| Formula | System | Theory | Remark | Solute contribution to the specific grain boundary resistance [fΩ m²] | RA [fΩ m²] | Average reflection probability R [%] | Landauer conductance per unit cross-sectional area [×10¹⁵ S/m²] |
|---|---|---|---|---|---|---|---|
| Al substituting for Si at the (113) twin boundary in C54 TiSi2 | 1.4 nm⁻² solute, setting a < b < c | LAK + Landauer transport | the same calculation in r2SCAN missed its lab check on pure metals' clean boundaries; may not be converged | 0.040 | 1.70 | 50.8 | 0.2977 |
| Si at the Σ11 [1-10] symmetric tilt grain boundary with (113) boundary plane in fcc Ir | substitutional solute on the Ir site, 1.17 atoms nm⁻² | r²SCAN + Landauer transport | this method missed its lab check on pure metals' clean boundaries; may not be converged | 0.074 | 0.359 | 42.2 | 1.177 |